Computed values

- CuAu-I AlAs₂Ga, Re substituting for Al, ordered alloy: HSE06 distance from the Re atom to its nearest neighbour, As (charge -1) 2.39 Å, displacement of the Re atom from the lattice site (charge -1) 0.10 Å